crystal & space group & theory & result \\
\hline
NiMo$_{2}$O$_{7}$ & P2$_{1}$ & DFT (PBE) & calculated bandgap 1.5 eV \\
LuYNi2 & Pmc21 & DFT (r2SCAN) & bulk modulus B$_{0}$ 88 GPa \\
LuPd$_{2}$Sb & Fm$\bar{3}$m & DFT (PBE) & density ρ 10.98 g/cm3; decomposition energy (negative if stable) 69 meV/atom; atomization energy per atom 4.39 eV/atom; density of states at the Fermi level 0.28 per eV per atom \\
LiAuI$_{2}$ & P$\bar{4}$2m & r²SCAN+D4 & net spin moment 0.0 μB/atom \\
PbFCl-type CaBrF & P4/nmm & hybrid DFT (HSE06) & calculated bandgap 6.5 eV \\
Ba$_{3}$As$_{6}$P$_{8}$ & C2/m & DFT (r2SCAN) & volume 29 Å³ per atom \\
NaAs2O3Cl & R3m & r²SCAN+rVV10 & volume 17 Å³ per atom \\
Be2MnF6 & I4/mmm & r²SCAN+U & density ρ 1.47 g/cm3; decomposition energy (negative if stable) 87 meV/atom \\